Simulation summary

We ran DFT-HSE06 on silver incorporated on the gallium sublattice in ordered Ga₀.₈₇₅Al₀.₁₂₅As (F4̄3m, no. 216) (site 24g of an ordered alloy, 4 As neighbours, ⟨d⟩ = 2.46 Å) (remark: a further charge may be stable) and found that its maximum stable charge state, q_max is 0.00 e and its q_min (lowest stable charge state) is -2 e.
When Pt(OH)(CH3C(NCH3)2) + e⁻ → Pt(OH)⁺ + CH3C(NCH3)2 + 2 e⁻, gas phase (Me-amd: N,N'-dimethylacetamidinato) is calculated with B2GP-PLYP-D3(BJ)//ωB97X-D3(BJ) (remark: not checked against measurements), the thermodynamic threshold (T = 0 K) is 13.41 eV.
We ran r²SCAN+rVV10 on a C atom (in a molecule with no bond to the surface; bonded to 3 H and C) of intact adsorbed butanal on hydroxylated α-Al2O3(0001), with 15.3 bridging OH per nm² (coverage 0.73 per nm²) and found that its shortest C–H bond length is 1.09 Å, its longest C–H bond length is 1.10 Å, its bond distance R(C–C) is 1.52 Å and its vertical distance above the highest heavy atom of the adsorbate-free surface is 3.3 Å.
We ran DFT-r2SCAN on ZrAl₃ (zirconium trialuminide) (I4/mmm, no. 139) (D0₂₃ structure, uniaxial tension along [100], all other stresses relaxed) (remark: not checked against measurements; approximate; only a few wavevectors were tested) and found that its Cauchy stress at the first lattice instability (soft-phonon type) is 18.8 GPa and its critical engineering tensile strain εc for the first lattice instability is 12.3 %.